DFT results

SevenNet-l3i5 (machine-learned potential) gives Zn2CdMn3Te6 [P312] (remark: not the ground state) a V/N of 24.9 Å³ per atom.

PBE0@PBE gives a 2D sheet of ordered MoSe0.5S1.5 [Cm, No. 8] (2 layers thick) a calculated direct band gap of 2.535 eV.

DFT-PBEsol gives the (010) facet of TaNbO5 [Cm, No. 8] (7.7 Å thick) an ionization potential of 6.50 eV.

DFT-PBE predicts that Zn on the Ni site in LaNiBN [P4/nmm, No. 129] (1 in every 8 substituted) has an energy of substitution of 1.18 eV.

MACE-MPA-0 (machine-learned potential) predicts that Ni3AgAl4 [Cmmm] has a V/N of 13.0 Å³ per atom.

DFT-PBE predicts that the (110) facet of MnPdNiAl [P4mm, No. 99] (6.3 Å thick) has a ⟨dNN⟩ of 2.490 angstrom, a slab thickness d between the centres of the outermost atoms of 4.349 angstrom and a separation of the closest pair of atoms of 2.378 angstrom.

MACE-MPA-0 (machine-learned potential) predicts that the (010) surface of CoCuSi2 [Pmn21] (5.2 Å film) has a surface energy γ of 1.64 J/m^2.

DFT (r2SCAN) predicts that the (110) facet of CoNiCu [I4mm, No. 107] (8.8 Å thick) (remark: doubtful: it includes the strain energy of another functional's geometry) has a surface energy γ of 2.19 J/m^2.

PBE+D3(BJ) predicts that the (11-20) facet of CuZnSe2 [R3m, No. 160] (5.8 Å thick) has a DOS near EF (about ±0.2 eV) of 0.869 states/eV per atom.

DFT-PBE predicts that the (10-10) facet of Sc2GaN3 [P-3m1, No. 164] (5.5 Å thick) has an ionization potential of 5.32 eV.

DFT-PBEsol predicts that neutral interstitial H in Al2Ni [P-3m1, No. 164] (supercell size: 27 atoms) has a maximum host-atom displacement of 0.054 angstrom.

PBE+D3 predicts that a neutral Hg-on-Cd antisite (site 2 of 4) in Cd4HgSe2Te3 [Imm2] (30-atom cell, from the pure elements) (remark: doubtful: it includes the strain energy of another functional's geometry) has a formation energy E_f of 0.79 eV.